At the r2SCAN+rVV10 level, a surface Mo atom (bonded to 10 Mo, and to 2 C and N of the adsorbate; level with the adsorbate-free surface's top heavy atom) beside intact adsorbed imidazole on bare Mo(110) (coverage 0.89 per nm²) shows a shortest Mo-Mo bond distance of 2.65 Å, an upper end of the Mo–Mo bond-length range of 3.33 Å, a shortest Mo–C_ads bond distance of 2.14 Å, a length of the longest molybdenum–carbon bond to the adsorbed species of 2.25 Å and a substrate–adsorbate bond distance d(Mo–N) of 2.25 Å.